* Cs2BiTe2I in P-3m1, no. 164: HSE06 hybrid DFT calculated band gap 1.5 eV
* K4Sn3Nb8O24 in R3m, no. 160: r2SCAN meta-GGA calculated band gap 0.0 eV
* ZnCoS2 in I-42d, no. 122: HSE06 hybrid DFT calculated band gap 3.2 eV
* CaIr6Si4 in P-6m2, no. 187: r2SCAN meta-GGA calculated band gap 0.0 eV